DFT results

We ran r2SCAN on As on Si's site at the Si core of the Lomer edge dislocation in cubic silicon carbide (space group F-43m, No. 216) (Burgers vector 1/2⟨110⟩, line along ⟨110⟩, glide plane (001), core structure: 5/7 ring, one defect per 12.3 Å of line) (remark: the crystal between the cell's cores is strongly sheared) and found that its shortest interatomic distance from As in the bulk crystal (charge state +1) is 1.93 Å and its Löwdin charge of As in the bulk, charge state +1 is 1.17 e.